DFT results

Within DFT (HSE06), As2Cu2MnO8Zn (C2/m, No. 12) (start: HSE06) is found to have a band gap of the HSE06 run from which G0W0 starts of 1.58 eV.